DFT results

[r2SCAN] NbC [Fm-3m], in tension along [100], other stresses relaxed: initial modulus of elasticity = 637 GPa
[r2SCAN+rVV10 on r2SCAN geometries] palladium interstitial in amorphous Si3N4, q = 0, cell-to-cell mean (remark: not checked against measurements; a learned potential made the glass; the guest binds to a flaw of the glass in some cells; the glass settles at the lowest site, which raises the barrier): Em for migration 10 Å away from the lowest-energy site = 2.93 eV
[r2SCAN on HSE06 geometries] theta-Al2O3, vacancy on the O sublattice complexed with a vacancy on the O sublattice, charge -1, spin 1/2, on the O site with 3 Al at a mean 1.83 Å and the O site with 3 Al at a mean 1.79 Å, about C1 symmetry, nucleus: O with 3 Al at 1.79 to 1.87 Å, 4.2 Å from the atom with the most spin (remark: in a test radical the isotropic part was over 25% off the all-electron value): isotropic ¹⁷O HFCC = -39.4 MHz, ¹⁷O anisotropic HFCC A_aniso (A∥ = A_iso + 2A_aniso) = -2.98 MHz
[r2SCAN] amorphous phase of In-Ga-Zn-O with 1:1:2 cation stoichiometry, In atom (neighbours O at 2.02, 2.11, 2.20, 2.26 and 2.28 Å; nearest metal Zn at 2.96 Å; 2.24 Å from the defect) at an O vacancy with one H 2.1 Å away (charge 0; as H on metal; the missing O was bonded to 1 In, 1 Ga and 2 Zn; the metals nearest to the vacant site are Zn at 1.6 Å, Zn at 1.9 Å, In at 2.2 Å, Ga at 3.0 Å and Ga at 3.5 Å) (remark: not checked against measurements; a learned potential made the glass; it may ionize in a larger cell; this method's Ga and In couplings were 30 to 70% too small in two measured radicals; the isotropic part lacks core polarization; this form is never the stable one in HSE06): a_iso(¹¹⁵In) = 206 MHz, principal hyperfine parameter Aii of ¹¹⁵In (smallest in magnitude) = 188 MHz, ¹¹⁵In hyperfine coupling tensor principal component (intermediate in magnitude) = 193 MHz, A_max(¹¹⁵In) (hyperfine principal value of largest magnitude) = 237 MHz
[LAK on r2SCAN geometries] amorphous phase of In-Ga-Zn-O with 2:1:2 cation stoichiometry, O atom (bonded to 3 In and 1 Zn at 2.02 to 2.18 Å), non-defective cell, melt-quench realization 7 (remark: such values missed their lab check; a learned potential made the glass): C_Q (e²qQ/h) of ¹⁷O = 1.62 MHz
[r2SCAN with a full core hole] amorphous indium zinc oxide with an atomic In:Zn ratio of 5:1, O atom (neighbours In at 2.12 Å (which has 6 O), In at 2.19 Å (5 O), In at 2.27 Å (6 O)), defect-free, melt-quenched sample 4, broadened by 1 eV, energy scale aligned to the experimental peak of ZnO (remark: such values missed their lab check; a learned potential made the glass): onset energy of the oxygen K-edge NEXAFS spectrum at the 0.25 Mb level = 530.79 eV, O K-edge XAS intensity-weighted average energy (IWAE, 528–548 eV) = 537.84 eV, O K-edge XAS peak position (1st of 2 peaks) = 532.6 eV, O K-edge absorption peak energy (2nd of 2 peaks) = 538.0 eV
[r2SCAN] ZrN [Fm-3m], Ir on N's site, rich limits set by the pure elements or spontaneous vacancies, ignoring other compounds (remark: not checked against measurements): solution energy of Ir under Zr-rich conditions, relative to bulk Ir = 2.73 eV, solution energy of Ir under N-rich conditions, relative to bulk Ir = 4.95 eV
[B3LYP-D4/C-PCM] transition state 1 of the Si(OSiH3)(OH)2-OSiH3 + OH⁻ reaction in water (Si–O scission, cluster model of SiO2), 6 further explicit waters, etchant at 1 mol/L, associative path; at this point: Si-O forms and H transfer: Si–O distance to the leaving group = 1.678 angstrom, imaginary frequency magnitude = 190 cm⁻¹, bond-forming Si–O distance = 2.398 angstrom, bond angle between the attacking and departing groups = 174 °
[dielectric-dependent range-separated hybrid r2SCAN] free-standing ML GaSe containing one (CH)_Se center: stable defect charge q (EF = midgap) = -1 e, upper end of the range of stable charges = 1 e, minimum stable charge state = -1 e
[harmonic transition-state theory on r2SCAN+rVV10//rev-vdW-DF2] reaction Si3H8* → SiH3SiH2* + SiH3* on Si-terminated C54-TiSi2(111) precovered with 5.9 I per nm², lateral cell area: 1.36 nm² (remark: the same calculation in rev-vdW-DF2 missed its lab check on clean surfaces' barriers; the layer has a lower arrangement that the search missed; the layer rearranges into a higher form than its reference, and a lower one may exist): log10(reaction probability per collision from the gas) at 300 °C, site blocking by the layer ignored = -13.2
[r2SCAN ΔSCF on r2SCAN+rVV10 geometries] bare Al(111), O atom (bonded to 3 Al of the surface) of reacted CO2 (split into O (on Al) and CO (on Al)), coverage 0.91 per nm² (remark: not checked against measurements; other products may be lower): ΔBE(O 1s) vs. O bonded to C in CO2(g) (adsorbate-free surface work function Φ added) = -6.48 eV, O 1s BE shift, initial-state part (adsorbate-free surface WF added, reference: O bonded to C in gas-phase CO2) = -1.87 eV, O 1s BE shift due to final-state effects, referenced to O bound to C in CO2 vapor (WF of the adsorbate-free surface added to the BE) = -4.61 eV
[rev-vdW-DF2] W_3 cluster on α-cristobalite SiO2(101) (4.9 Si-H/nm²), most stable cluster geometry obtained, surface reaction not included (remark: the same calculation in r2SCAN+rVV10 missed its lab check; rests on an intact structure that is metastable against reacting with the surface): energy gain per atom on clustering of isolated adatoms (positive if clustering is favorable) = 3.40 eV, formation energy per metal atom (reference: bulk metal) = 4.94 eV, cohesive energy per atom of the adsorbed cluster, including its bonding to the surface, vs. free atoms (positive = bound) = 3.80 eV